{"compound": "SSeZn2", "space_group": "Pmm2", "method": "DFT-HSE06", "calculated band gap [eV]": 2.77}
{"compound": "FeNaO3", "space_group": "R-3c", "system": "at the lattice parameters of NaRuO3", "method": "DFT-HSE06", "remark": "doubtful: the cell isn't fully relaxed", "calculated band gap [eV]": 0.00}